DFT results

InGaZnO4 (amorphous, quench rate = 270 K/ps), O atom (bonded to 2 Ga and 1 Zn; 3.62 Å from the defect) at an O vacancy holding one H (charge -1; as H on metal; the missing O was bonded to 1 In and 3 Zn; nearest metals In at 1.6 Å, In at 1.8 Å, Zn at 2.0 Å, Zn at 3.6 Å and In at 3.9 Å); r2SCAN (remark: such values missed their lab check; a learned potential made the glass; metals trap two of the electrons, and in HSE06 such forms are almost never as stable as charge +1; includes a lasting rearrangement of the glass); quadrupole coupling C_Q of ¹⁷O: 3.73 MHz; field-gradient asymmetry η: 0.77